With mBEEF, we obtain for a substitutional S impurity at the O site (2-fold site) in orthorhombic indium titanate [Cmcm] (1 of 30 replaced) a calculated largest energy gap near the Fermi level of 2.795 eV and a calculated electronic gap between occupied and empty levels of 2.795 eV.
Calculations on a substitutional C impurity at the O site (next to 2 Zr) in Ruddlesden-Popper ZrBa₂O₄ (1 of 20 replaced) with r2SCAN yield a unit-cell edge length a of 4.237 angstrom, a c-axis lattice parameter of 13.43 angstrom, a doped-site bond distance d_avg, averaged over the 2 nearest neighbours of 2.272 angstrom and a relative change in volume per atom of 1.677 %.
Calculations on neutral Fe on the Ni site (site 2 of 2) in hexagonal Ni₆RhFe [P-6m2] (vs. pure elements, 24 atoms/cell) with mBEEF (remark: doubtful: it includes the strain energy of another functional's geometry) yield an energy of formation of -0.15 eV.
Calculations on the tetragonal ZrMgSb (001) surface [I4/mmm] (22.1-Å-thick slab) with HSE06 (remark: doubtful) yield a work function of 3.51 eV.
With evGW@r²SCAN, we obtain for a neutral O vacancy (site 3 of 4) in Na4TiO4 [P-1] (36-atom cell) (remark: doubtful) a calculated largest energy gap near the Fermi level of 3.668 eV.
With HISS, we obtain for a neutral missing S atom in a sheet of Sn₂HfS₂Se₄ (calculated in a cell of 27 atoms) (remark: doubtful) an E_vac − E_VBM of 6.45 eV.
Calculations on neutral Te on the Sn site in orthorhombic ordered PbSnSe₁.₅Te₀.₅ [Pmmm] (vs. pure elements, 32 atoms/cell) with r2SCAN (remark: doubtful) yield an energy of formation of 1.31 eV.
With HSE06, we obtain for a substitutional Sb impurity at the Bi site in trigonal Bi₂ScBa₃O₉ [P-3m1] (1 of 4 replaced) a density of electronic states g(E) within roughly 0.4 eV on either side of the Fermi level of 0.081 states/eV per atom.